{"compound": "Ca and Si co-doped wurtzite AlN (8.33% and 8.33% of cation sites, respectively)", "system": "ε = +1% (biaxial), (0001) film, Al40Ca4Si4N48 SQS supercell, collective wurtzite-to-wurtzite inversion via the layered-hexagonal geometry", "method": "r2SCAN+rVV10", "remark": "this method missed its lab check; real films switch at far lower fields", "intrinsic coercive field for forward switching, from the steepest slope of the energy path [MV/cm]": 37.1, "intrinsic E_c from the steepest slope of the path (backward) [MV/cm]": 37.6}
{"compound": "wurtzite AlN with Zn on 33.3% of the cation sites and V on 16.7% of the cation sites", "system": "stress-free, one quasi-random Al24Zn16V8N48 cell, uniform polarization reversal through the layered hexagonal structure", "method": "PBEsol", "remark": "the same calculation in r2SCAN+rVV10 missed its lab check; real films switch at far lower fields", "intrinsic coercive field for forward switching, from the steepest slope of the energy path [MV/cm]": 16.6, "intrinsic E_c from the steepest slope of the path (backward) [MV/cm]": 17.0}
{"compound": "polar orthorhombic (Pca21) Hf0.5Zr0.5O2 with Gd on 6.25% of the cation sites and compensating vacancies on 1.56% of the O sites", "system": "(001) film at -2% biaxial strain, one quasi-random Hf15Zr15Gd2O63 cell, uniform polarization reversal with the polar and spacer layers swapping roles", "method": "r2SCAN+rVV10", "remark": "this method missed its lab check; real films switch at far lower fields", "intrinsic coercive field for forward switching, from the steepest slope of the energy path [MV/cm]": 11.2, "intrinsic E_c from the steepest slope of the path (backward) [MV/cm]": 7.4}
{"compound": "polar orthorhombic (Pca21) ZrO2 with Ce on 6.25% of the cation sites, with the dopants filling adjacent cation planes in turn, normal to the polar phase's c axis", "system": "stress-free, Zr30Ce2O64 cell, uniform polarization reversal with oxygen crossing the cation planes, through Pbcm", "method": "r2SCAN", "remark": "the same calculation in r2SCAN+rVV10 missed its lab check; real films switch at far lower fields", "intrinsic coercive field for forward switching, from the steepest slope of the energy path [MV/cm]": 13.9, "intrinsic E_c from the steepest slope of the path (backward) [MV/cm]": 13.9}
{"compound": "In/Ta co-substituted Pca2₁ Hf0.5Zr0.5O2 (In on 3.12% of cation sites, Ta on 3.12% of cation sites)", "system": "no applied stress, one quasirandom Hf15Zr15InTaO64 supercell, single-domain homogeneous reversal, Pbcm-mediated, O crossing from one side of the cation planes to the other", "method": "LDA", "remark": "the same calculation in r2SCAN+rVV10 missed its lab check; real films switch at far lower fields", "intrinsic coercive field for forward switching, from the steepest slope of the energy path [MV/cm]": 16.6, "intrinsic E_c from the steepest slope of the path (backward) [MV/cm]": 16.8}
{"compound": "polar orthorhombic (Pca21) ZrO2 with Ca on 3.12% of the cation sites and compensating vacancies on 1.56% of the O sites", "system": "(001) film at -1% biaxial strain, one quasi-random Zr31CaO63 cell, uniform polarization reversal through the tetragonal structure", "method": "PBEsol", "remark": "the same calculation in r2SCAN+rVV10 missed its lab check; real films switch at far lower fields", "intrinsic coercive field for forward switching, from the steepest slope of the energy path [MV/cm]": 7.7, "intrinsic E_c from the steepest slope of the path (backward) [MV/cm]": 5.7}
{"compound": "Ga/Nb co-substituted Pca2₁ Hf0.5Zr0.5O2 (Ga on 12.5% of cation sites, Nb on 12.5% of cation sites)", "system": "fully relaxed, one Hf12Zr12Ga4Nb4O64 SQS, uniform switching through the tetragonal P4_2/nmc structure", "method": "LDA", "remark": "the same calculation in r2SCAN+rVV10 missed its lab check; the tetragonal structure is distorted; real films switch at far lower fields", "intrinsic coercive field for forward switching, from the steepest slope of the energy path [MV/cm]": 6.8, "intrinsic E_c from the steepest slope of the path (backward) [MV/cm]": 10.2}
{"compound": "wurtzite ZnO with 2.08% uncompensated vacancies on the oxygen sublattice", "system": "free of stress, Zn48O47 per cell, coherent 180° polarization switching through the hexagonal layered form", "method": "PBEsol", "remark": "the same calculation in r2SCAN+rVV10 missed its lab check; real films switch at far lower fields", "intrinsic coercive field for forward switching, from the steepest slope of the energy path [MV/cm]": 19.5, "intrinsic E_c from the steepest slope of the path (backward) [MV/cm]": 20.5}
{"compound": "Al-doped polar orthorhombic ZrO2 (Pca2₁) with Al on 6.25% of cation sites and charge-compensating vacancies on 1.56% of O sites", "system": "film orientation (111), biaxial strain +1%, one Zr30Al2O63 SQS, switching path: uniform, polar ↔ spacer layer swap", "method": "r2SCAN+rVV10", "remark": "this method missed its lab check; real films switch at far lower fields", "intrinsic coercive field for forward switching, from the steepest slope of the energy path [MV/cm]": 4.8, "intrinsic E_c from the steepest slope of the path (backward) [MV/cm]": 1.4}
{"compound": "Sr-doped polar orthorhombic ZrO2 (Pca2₁) with Sr on 3.12% of cation sites and charge-compensating vacancies on 1.56% of O sites", "system": "(001) thin film, in-plane biaxial strain 0%, one Zr31SrO63 quasirandom supercell, homogeneous ferroelectric switching along the Pbcm path in which O²⁻ penetrates the cation planes", "method": "LDA", "remark": "the same calculation in r2SCAN+rVV10 missed its lab check; real films switch at far lower fields", "intrinsic coercive field for forward switching, from the steepest slope of the energy path [MV/cm]": 15.5, "intrinsic E_c from the steepest slope of the path (backward) [MV/cm]": 15.5}
{"compound": "Pca2₁ ZrO2 with 6.25% Ti on the cation sites", "system": "film orientation (111), biaxial strain -1%, one Zr30Ti2O64 SQS, switching path: uniform, polar ↔ spacer layer swap", "method": "PBEsol", "remark": "the same calculation in r2SCAN+rVV10 missed its lab check; real films switch at far lower fields", "intrinsic coercive field for forward switching, from the steepest slope of the energy path [MV/cm]": 9.9, "intrinsic E_c from the steepest slope of the path (backward) [MV/cm]": 9.8}
{"compound": "polar orthorhombic (Pca21) HfO2 with Ca on 6.25% of the cation sites and compensating vacancies on 3.12% of the O sites", "system": "stress-free, one quasi-random Hf30Ca2O62 cell, uniform polarization reversal through the tetragonal structure", "method": "r2SCAN+rVV10", "remark": "this method missed its lab check; the tetragonal structure is distorted; real films switch at far lower fields", "intrinsic coercive field for forward switching, from the steepest slope of the energy path [MV/cm]": 15.7, "intrinsic E_c from the steepest slope of the path (backward) [MV/cm]": 10.1}
{"compound": "polar orthorhombic (Pca21) ZrO2 with Ba on 3.12% of the cation sites and compensating vacancies on 1.56% of the O sites", "system": "(111) film at -1% biaxial strain, one quasi-random Zr31BaO63 cell, uniform polarization reversal with oxygen crossing the cation planes, through Pbcm", "method": "r2SCAN", "remark": "the same calculation in r2SCAN+rVV10 missed its lab check; real films switch at far lower fields", "intrinsic coercive field for forward switching, from the steepest slope of the energy path [MV/cm]": 15.5, "intrinsic E_c from the steepest slope of the path (backward) [MV/cm]": 14.9}
{"compound": "polar orthorhombic (Pca21) HfO2 with Sc on 6.25% of the cation sites and Ta on 6.25% of the cation sites", "system": "stress-free, one quasi-random Hf28Sc2Ta2O64 cell, uniform polarization reversal with oxygen crossing the cation planes, through Pbcm", "method": "r2SCAN+rVV10", "remark": "this method missed its lab check; real films switch at far lower fields", "intrinsic coercive field for forward switching, from the steepest slope of the energy path [MV/cm]": 17.4, "intrinsic E_c from the steepest slope of the path (backward) [MV/cm]": 17.4}
{"compound": "HfO2 in the polar orthorhombic Pca2_1 structure with Gd replacing 6.25% and Si replacing 3.12% of the cations, charge-balanced by vacancies on 1.56% of the O sites", "system": "fully relaxed, one Hf29Gd2SiO63 SQS, uniform switching through the tetragonal P4_2/nmc structure", "method": "LDA", "remark": "the same calculation in r2SCAN+rVV10 missed its lab check; real films switch at far lower fields", "intrinsic coercive field for forward switching, from the steepest slope of the energy path [MV/cm]": 9.4, "intrinsic E_c from the steepest slope of the path (backward) [MV/cm]": 7.5}
{"compound": "Pca2₁ HfO2 with 6.25% Si on the cation sites", "system": "(111) thin film, in-plane biaxial strain +1%, one Hf30Si2O64 quasirandom supercell, homogeneous ferroelectric switching along the Pbcm path in which O²⁻ penetrates the cation planes", "method": "PBEsol", "remark": "the same calculation in r2SCAN+rVV10 missed its lab check; real films switch at far lower fields", "intrinsic coercive field for forward switching, from the steepest slope of the energy path [MV/cm]": 20.4, "intrinsic E_c from the steepest slope of the path (backward) [MV/cm]": 21.5}
{"compound": "Mg and Ta co-doped wurtzite AlN (25% and 12.5% of cation sites, respectively)", "system": "ε = 0% (biaxial), (0001) film, Al30Mg12Ta6N48 SQS supercell, collective wurtzite-to-wurtzite inversion via the layered-hexagonal geometry", "method": "r2SCAN+rVV10", "remark": "this method missed its lab check; real films switch at far lower fields", "intrinsic coercive field for forward switching, from the steepest slope of the energy path [MV/cm]": 21.9, "intrinsic E_c from the steepest slope of the path (backward) [MV/cm]": 20.5}
{"compound": "Co-doped polar orthorhombic HfO2 (Pca2₁) with Co on 6.25% of cation sites and charge-compensating vacancies on 3.12% of O sites", "system": "fully relaxed, one Hf30Co2O62 SQS, uniform switching through the tetragonal P4_2/nmc structure", "method": "r2SCAN+rVV10", "remark": "this method missed its lab check; real films switch at far lower fields", "intrinsic coercive field for forward switching, from the steepest slope of the energy path [MV/cm]": 13.8, "intrinsic E_c from the steepest slope of the path (backward) [MV/cm]": 9.8}
{"compound": "Mg-doped polar orthorhombic HfO2 (Pca2₁) with Mg on 3.12% of cation sites and charge-compensating vacancies on 1.56% of O sites", "system": "(001) film with ε_xx = ε_yy = -3% in the film plane, one Hf31MgO63 SQS supercell, all polar units switched together via the tetragonal phase", "method": "LDA", "remark": "the same calculation in r2SCAN+rVV10 missed its lab check; real films switch at far lower fields", "intrinsic coercive field for forward switching, from the steepest slope of the energy path [MV/cm]": 15.7, "intrinsic E_c from the steepest slope of the path (backward) [MV/cm]": 14.4}
{"compound": "Y/Ta co-substituted Pca2₁ ZrO2 (Y on 6.25% of cation sites, Ta on 6.25% of cation sites)", "system": "(001) thin film, in-plane biaxial strain -2%, one Zr28Y2Ta2O64 quasirandom supercell, homogeneous ferroelectric switching along the Pbcm path in which O²⁻ penetrates the cation planes", "method": "r2SCAN+rVV10", "remark": "this method missed its lab check; real films switch at far lower fields", "intrinsic coercive field for forward switching, from the steepest slope of the energy path [MV/cm]": 14.1, "intrinsic E_c from the steepest slope of the path (backward) [MV/cm]": 14.1}
{"compound": "orthorhombic Pca2₁ HfO2", "system": "(001) film, biaxial strain ε = 0%, uniform switching, tetragonal pathway", "method": "r2SCAN", "remark": "the same calculation in r2SCAN+rVV10 missed its lab check; real films switch at far lower fields", "intrinsic coercive field for forward switching, from the steepest slope of the energy path [MV/cm]": 18.8, "intrinsic E_c from the steepest slope of the path (backward) [MV/cm]": 18.7}
{"compound": "Mg and Zr co-doped wurtzite AlN (4.17% and 4.17% of cation sites, respectively)", "system": "no applied stress, one quasirandom Al44Mg2Zr2N48 supercell, single-domain homogeneous reversal by way of the h-BN-type structure", "method": "r2SCAN+rVV10", "remark": "this method missed its lab check; real films switch at far lower fields", "intrinsic coercive field for forward switching, from the steepest slope of the energy path [MV/cm]": 26.5, "intrinsic E_c from the steepest slope of the path (backward) [MV/cm]": 26.3}
{"compound": "wurtzite GaN alloyed with Gd at 16.7% of the cation sites", "system": "ε = +3% (biaxial), (0001) film, Ga40Gd8N48 SQS supercell, collective wurtzite-to-wurtzite inversion via the layered-hexagonal geometry", "method": "r2SCAN", "remark": "the same calculation in r2SCAN+rVV10 missed its lab check; real films switch at far lower fields", "intrinsic coercive field for forward switching, from the steepest slope of the energy path [MV/cm]": 29.3, "intrinsic E_c from the steepest slope of the path (backward) [MV/cm]": 29.4}
{"compound": "Ca/Mo co-substituted Pca2₁ ZrO2 (Ca on 3.12% of cation sites, Mo on 3.12% of cation sites)", "system": "no applied stress, one quasirandom Zr30CaMoO64 supercell, single-domain homogeneous reversal, Pbcm-mediated, O crossing from one side of the cation planes to the other", "method": "r2SCAN", "remark": "the same calculation in r2SCAN+rVV10 missed its lab check; real films switch at far lower fields", "intrinsic coercive field for forward switching, from the steepest slope of the energy path [MV/cm]": 15.0, "intrinsic E_c from the steepest slope of the path (backward) [MV/cm]": 14.9}